At the harmonic transition-state theory on RPBE//rev-vdW-DF2 level, the loss of one H atom from adsorbed Si2H6 to the Ru(10-15) surface, leaving SiH3SiH2* and H*, at an oxygen precoverage of 8.9 atoms per nm² (1.35 nm² cell) (remark: the search may have missed a lower arrangement of the layer; the barrier may be too low, as DFT didn't follow the whole path) shows a log10 of the reactive sticking coefficient at 300 °C, neglecting site blocking by the layer of -4.2.

According to harmonic transition-state theory on r2SCAN+rVV10//rev-vdW-DF2, the loss of one H atom from adsorbed BH3 to the Ir(111) surface, leaving BH2* and H*, at a chlorine precoverage of 7.8 atoms per nm² (1.03 nm² cell) (remark: the same calculation in rev-vdW-DF2 missed its lab check on clean surfaces' barriers; the search may have missed a lower arrangement of the layer; any barrier to entering the layer is left out; the saddle is mainly another motion than the bond's breaking; further bonds break past the saddle) has a log10 of the reactive sticking coefficient at 300 °C, neglecting site blocking by the layer of 0.0.

According to harmonic transition-state theory on RPBE//rev-vdW-DF2, the elementary step *CH3CH(CH3)OH → *CH3C(CH3)OH + *H on Rh(111) in the presence of 1.9 adsorbed MeCp per nm² (1.57 nm² cell) (remark: any barrier to entering the layer is left out; may be too fast, as any rise to the separated fragments isn't counted) has a log10 of the reactive sticking coefficient at 300 °C, neglecting site blocking by the layer of -15.0.

According to harmonic transition-state theory on RPBE//rev-vdW-DF2, the reaction AlH(CH3)2* → Al(CH3)2* + H* on Al-terminated Al3Ti(110) precovered with 3.6 CH3CH(CH3)O per nm² (1.4 nm² cell) (remark: the layer rearranges into a higher form than its reference, and a lower one may exist; the barrier may be too low, as DFT didn't follow the whole path) has a log10 of the reactive sticking coefficient at 300 °C, neglecting site blocking by the layer of -18.3.

At the harmonic transition-state theory on rev-vdW-DF2 level, the reaction Cu(dmap)2* → Cu(CH3N(CH3)CH2CH(CH2)O)(dmap)* + H* on Al-terminated θ-CuAl2(001) precovered with 16.4 H per nm² (1.83 nm² cell, dmap: 1-dimethylamino-2-propoxide) (remark: this method missed its lab check on clean surfaces' barriers; the barrier may be far too high, as the path may not begin at the reactant's lowest pose; the surface itself rearranges; the layer rearranges into a higher form than its reference, and a lower one may exist; may include a further rebuilding of the surface; may be too fast, as any rise to the separated fragments isn't counted) shows a log10 of the reactive sticking coefficient at 300 °C, neglecting site blocking by the layer of -4.8.

According to harmonic transition-state theory on optB88-vdW//rev-vdW-DF2, Mo(C6H6)2(a) → Mo(C6H6)(a) + C6H6(a) on hydrogen-precovered molybdenum (321) at 10.8 H nm⁻² (1.67 nm² cell) (remark: the same calculation in rev-vdW-DF2 missed its lab check on clean surfaces' barriers; no saddle, and the path may rise further; may be too fast, as any rise to the separated fragments isn't counted) has a log10 of the reactive sticking coefficient at 300 °C, neglecting site blocking by the layer of 0.0.

According to harmonic transition-state theory on r2SCAN+rVV10//rev-vdW-DF2, the decomposition of surface-bound SiCl4 to surface-bound SiCl3 and Cl on Si-terminated CoSi2(111) bearing an Cl precoverage of 9.0 per nm² (1.12 nm² cell) (remark: the same calculation in rev-vdW-DF2 missed its lab check on clean surfaces' barriers; the barrier may be too high, as the path starts above the reactants' lowest state; the saddle has no imaginary mode on a rigid slab; the surface itself rearranges; the layer rearranges into a higher form than its reference, and a lower one may exist; may include a further rebuilding of the surface; the saddle is mainly another motion than the bond's breaking; may be too fast, as any rise to the separated fragments isn't counted) has a log10 of the reactive sticking coefficient at 300 °C, neglecting site blocking by the layer of -36.4.

According to harmonic transition-state theory on optB88-vdW//rev-vdW-DF2, the reaction SiH3N(CH3)2* → N(CH3)2* + SiH3* on Si-terminated Mo3Si(110) precovered with 17.7 Mo per nm² (1.35 nm² cell) (remark: the same calculation in rev-vdW-DF2 missed its lab check on clean surfaces' barriers; may be too fast, as any rise to the separated fragments isn't counted; further bonds break past the saddle) has a base-10 logarithm of the reactive sticking coefficient at 300 °C of 0.0.

At the harmonic transition-state theory on RPBE//rev-vdW-DF2 level, the elementary step Si2H6* → SiH3SiH2* + H* on the Si-terminated (111) surface of NiSi2 at a preadsorbed Si coverage of 15.6 nm⁻² (1.15 nm² cell) shows a base-10 logarithm of the reactive sticking coefficient at 300 °C of -12.0.

At the harmonic transition-state theory on r2SCAN+rVV10//rev-vdW-DF2 level, the reaction Mo((CH3)3CN)2(N(CH3)2)2* → Mo((CH3)3CN)2(CH3NCH2)(N(CH3)2)* + H* on Si-terminated tetragonal MoSi2(112) precovered with 19.4 Mo per nm² (1.65 nm² cell) (remark: the same calculation in rev-vdW-DF2 missed its lab check on clean surfaces' barriers; only an estimate, as no saddle converged; may be too fast, as any rise to the separated fragments isn't counted) shows a base-10 logarithm of the reactive sticking coefficient at 300 °C of 0.0.

At the harmonic transition-state theory on r2SCAN+rVV10//rev-vdW-DF2 level, the reaction Ru(acac)3* → Ru(acac)2* + acac* on Al-terminated RuAl(100) precovered with 11.2 H per nm² (1.61 nm² cell, acac: acetylacetonate) (remark: the same calculation in rev-vdW-DF2 missed its lab check on clean surfaces' barriers; any barrier to entering the layer is left out; may be too fast, as any rise to the separated fragments isn't counted) shows a log10 of the reactive sticking coefficient at 300 °C, neglecting site blocking by the layer of 0.0.

At the harmonic transition-state theory on r2SCAN+rVV10//rev-vdW-DF2 level, the reaction Co(Me-amd)2* → Co(CH3NC(CH3)NCH2)(Me-amd)* + H* on Co/Si-terminated CoSi(100) precovered with 2.6 Me-amd per nm² (1.56 nm² cell, Me-amd: N,N'-dimethylacetamidinate) (remark: the same calculation in rev-vdW-DF2 missed its lab check on clean surfaces' barriers; the surface itself rearranges; the energy of spin polarization is rev-vdW-DF2's; the layer rearranges into a higher form than its reference, and a lower one may exist; any barrier to entering the layer is left out; the slab's lower magnetic state isn't used; may be too fast, as any rise to the separated fragments isn't counted; may be bound too weakly, as this method favours another spin) shows a log10 of the reactive sticking coefficient at 300 °C, neglecting site blocking by the layer of -7.4.

At the harmonic transition-state theory on r2SCAN+rVV10//rev-vdW-DF2 level, the reaction ScCp3* → ScCp2* + (Cp)* on Al/Sc-terminated Al3Sc(111) precovered with 6.9 H per nm² (2.03 nm² cell) (remark: the same calculation in rev-vdW-DF2 missed its lab check on clean surfaces' barriers; the surface itself rearranges; the search may have missed a lower arrangement of the layer; any barrier to entering the layer is left out; only an estimate, as no saddle converged; may be too fast, as any rise to the separated fragments isn't counted) shows a log10 of the reactive sticking coefficient at 300 °C, neglecting site blocking by the layer of -0.3.

At the harmonic transition-state theory on RPBE//rev-vdW-DF2 level, SiHCl3* → SiCl3* + H* over Si-terminated TaSi2(10-12) in the presence of 3.9 N(CH3)2 per nm² (1.53 nm² cell) (remark: the barrier may be too low, as DFT didn't follow the whole path; may be too fast, as any rise to the separated fragments isn't counted) shows a log10 of the reactive sticking coefficient at 300 °C, neglecting site blocking by the layer of -21.2.

At the harmonic transition-state theory on r2SCAN+rVV10//rev-vdW-DF2 level, the reaction SiH3CH3* → SiH2CH3* + H* on Si-terminated IrSi(011) (axes b < a < c) precovered with 2.5 CH2CHCH2 per nm² (1.57 nm² cell) (remark: the same calculation in rev-vdW-DF2 missed its lab check on clean surfaces' barriers; any barrier to entering the layer is left out) shows a log10 of the reactive sticking coefficient at 300 °C, neglecting site blocking by the layer of -3.1.

At the harmonic transition-state theory on rev-vdW-DF2 level, the reaction Al(CH3)3* → Al(CH3)2* + CH3* on Al/Ir-terminated IrAl(110) precovered with 2.9 PF3 per nm² (1.02 nm² cell) (remark: this method missed its lab check on clean surfaces' barriers; no saddle, as the path falls straight to the products) shows a log10 of the reactive sticking coefficient at 300 °C, neglecting site blocking by the layer of 0.0.

According to harmonic transition-state theory on r2SCAN+rVV10//rev-vdW-DF2, the reaction Rh(CH2CHCH2)(CO)2* → Rh(CO)2* + CH2CHCH2* on Al/Rh-terminated RhAl(110) precovered with 15.8 Rh per nm² (1.01 nm² cell) (remark: the same calculation in rev-vdW-DF2 missed its lab check on clean surfaces' barriers; the saddle is mainly another motion than the bond's breaking; may be too fast, as any rise to the separated fragments isn't counted) has a base-10 logarithm of the reactive sticking coefficient at 300 °C of 0.0.

According to harmonic transition-state theory on optB88-vdW//rev-vdW-DF2, the reaction SiH4* → SiH3* + H* on Si-terminated MnP-type RhSi(011) (axes b < a < c) precovered with 8.8 Cl per nm² (1.58 nm² cell) (remark: the same calculation in rev-vdW-DF2 missed its lab check on clean surfaces' barriers; any barrier to entering the layer is left out; the saddle is mainly another motion than the bond's breaking) has a log10 of the reactive sticking coefficient at 300 °C, neglecting site blocking by the layer of -5.0.

According to harmonic transition-state theory on optB88-vdW//rev-vdW-DF2, the decomposition of Si3H8* to SiH3SiHSiH3* + H* over silicon-terminated tetragonal WSi2(112) with preadsorbed fluorine (14.5 atoms/nm²) (1.24 nm² cell) (remark: the same calculation in rev-vdW-DF2 missed its lab check on clean surfaces' barriers; the layer has a lower arrangement that the search missed; the surface itself rearranges; counts from the reactant's rearranged layer; the top may be too high, as its layer is in a higher form than the reactant's; may include a further rebuilding of the surface) has a log10 of the reactive sticking coefficient at 300 °C, neglecting site blocking by the layer of -7.7.